HSE06 on r²SCAN geometries run on amorphous InGaZnO4, O atom (of those within 4 Å) whose 1s level changes most at an O vacancy holding one H (charge +1) (remark: such values missed their lab check; a learned potential made the glass; some sites aren't minima in HSE06; some sites include a lasting rearrangement of the glass) finished: size of the quadrupole coupling C_Q of ¹⁷O (mean over the 7 sites where it's bonded to 2 In, 1 Ga and 1 Zn) = 2.82 MHz, 3-site mean of the magnitude of C_Q = eQV_zz/h for O-17 bound to 2 In and 2 Zn = 1.93 MHz, 4-site mean of the magnitude of C_Q = eQV_zz/h for O-17 bound to 3 In and 1 Zn = 2.52 MHz, 5-site mean of the magnitude of C_Q = eQV_zz/h for O-17 bound to 1 In and 2 Ga = 5.97 MHz, size of the quadrupole coupling C_Q of ¹⁷O (mean over the 3 sites where it's bonded to 1 In, 2 Ga and 1 Zn) = 2.79 MHz, size of the quadrupole coupling C_Q of ¹⁷O (mean over the 4 sites where it's bonded to 1 In, 1 Ga and 1 Zn) = 5.03 MHz